First-principles data

formula; symmetry; case; observed; theory; remark; calculated bandgap energy [eV]
GaV2Ti2S8; Imm2; -; -; HSE06; doubtful; 0.42
CoTi4Zr; P4/mmm; (110) face, film 8.4 angstroms in thickness; -; PBEsol+DMFT; -; 0.00
Au2GeSb; Pmmn; (100) face, film 12.5 angstroms in thickness; -; HSE06; -; 0.00
Hg2Cd2MgTe5; Imm2; (010) face, film 4.6 angstroms in thickness; -; HSE06; -; 2.30
CoWGe; P-62m; (10-10) face, film 15.6 angstroms in thickness; -; HSE06; -; 0.00
Ni2PdPtFe2; P4/mmm; (101) face, film 5.1 angstroms in thickness; -; HSE06; -; 0.00
beta-As2Te3; R-3m; sheet, 3 layers; bulk As2Te3 (C2/m): band gap = 1.0 eV (298 K); HISS+SOC; -; 0.58
NiPtCo3Fe5; P4mm; (110) face, film 7.7 angstroms in thickness; -; HSE06; -; 0.00
EuRu2As2; -; (101) film, about 8 Å thick, with Sb for the outermost As; -; HSE06; -; 0.00
Hf3Si2; P4/mbm; (101) face, film 9.6 angstroms in thickness; -; r²SCAN+SOC; -; 0.00
Mo5V4Ta; P4/mmm; (101) face, film 9.0 angstroms in thickness; -; TASK; -; 0.00
ZnAu3Y4; P4/mmm; (110) face, film 5.0 angstroms in thickness; -; HSE12s; -; 0.00
InGaSe3; Cmc21; sheet, 1 layer; -; rVV10; -; 1.04
GaZnZr4; P4/mcc; -; -; HSE06; -; 0.00
CaSrGe; P4/nmm; (100) face, film 17.1 angstroms in thickness; -; PBEsol; -; 0.16
LiNaSeO4; I-4; (100) face, film 7.9 angstroms in thickness; -; HSE06; -; 5.92
InRh2Ba; -; (10-10) film, thickness: approx. 12 Å, indexing: ordered cell, substitution: Co for outermost Rh; -; r2SCAN; -; 0.00
NiPd2VGe2; P21/m; (100) face, film 12.4 angstroms in thickness; -; HSE06; -; 0.00
Ga4HgP4Se; R3m; (11-20) face, film 3.9 angstroms in thickness; -; HSE06; -; 2.45
TiCl2; Cm; -; -; LDA; -; 0.77
Ni4Co3Fe2; C2/m; (100) face, film 10.0 angstroms in thickness; -; HSE06; -; 0.00
AgTi3S6; R-3; (11-20) face, film 8.8 angstroms in thickness; -; HSE06; -; 0.00
rutile VO2; P42/mnm; -; VO2 (monoclinic): band gap = 0.6 eV (semiconducting phase, approximate value); PBEsol+SOC; -; 0.00
Ni2PtCo3Fe4; Amm2; (010) face, film 3.6 angstroms in thickness; -; HISS; -; 0.00